Calculated properties

galena (PbS), Al_i defect by r2SCAN+rVV10 -> aluminum Bader net charge at a total defect charge of +3 2.34 e
α-AlF3(01-12) with one added AlF3 unit, added Al atom (originally bonded to 5 F) carrying 1 acnac (the surface has 1 F fewer; acnac = 4-iminopent-2-en-2-olate), 1.92 nm² cell by r2SCAN+rVV10 (remark: a state may be metastable) -> Al Bader charge 2.62 e, summed ligand Bader charge -0.78 e, displacement of the Al atom toward the vacuum 0.57 Å, minimum Al-surface bond length 1.73 Å, remaining surface coordination of the Al atom, ligands excluded 2